{"formula": "Fm-3m HfO2 (111)/Fm-3m GeTe (100)", "xc": "r2SCAN+rVV10", "W_sep [J m⁻²]": 0.33, "smallest cross-interface atomic separation [Å]": 2.00, "interfacial dipole shift [eV]": -0.30}
{"formula": "Tc3Ta on amorphous ZrO2", "xc": "r2SCAN", "remark": "a learned potential made the glass", "work function Φ of the detached electrode [eV]": 4.189, "unrelaxed work of separation [J m⁻²]": 2.853}
{"formula": "amorphous AlO1.29N0.14 gate dielectric on GaSb", "xc": "dielectric-dependent PBE0", "remark": "a learned potential made the glass; this method failed its lab check", "calculated insulator bandgap Eg [eV]": 6.480}
{"formula": "P2_1 HfZrO4 (001) [ferroelectric hafnia (100)]/I-42m Zr3GeO8 (001)", "xc": "r2SCAN+rVV10", "W_sep [J m⁻²]": 3.38, "smallest cross-interface atomic separation [Å]": 2.14, "interfacial dipole shift [eV]": 0.11}
{"formula": "Sn(100) on V-ended V3Si(001) (A15 structure)", "xc": "r2SCAN+rVV10", "W_sep [J m⁻²]": 2.62, "Wad (capped at 2γ_metal) [J m⁻²]": 1.19, "contact angle [deg]": 0, "interlayer distance at the interface [Å]": 1.48}
{"formula": "In0.375Ga0.625As/In0.625Al0.375As heterojunction on a (001) InP substrate", "xc": "HSE06 + SOC", "conduction band offset (second layer relative to the first layer) [eV]": 0.339, "valence band offset (first layer relative to the second layer) [eV]": 0.208, "calculated band gap Eg of the first layer [eV]": 0.602, "calculated band gap Eg of the second layer [eV]": 1.149}
{"formula": "Nb3Pb on 4H-SiC(0001)", "xc": "r2SCAN", "γ_int [J m⁻²]": 1.48}
{"formula": "Al(001) on Hf-ended SrHfO3(101) (orthorhombic perovskite structure)", "xc": "r2SCAN+rVV10", "remark": "this method failed its lab check", "W_sep [J m⁻²]": 1.41, "Wad (capped at 2γ_metal) [J m⁻²]": 1.41, "contact angle [deg]": 80}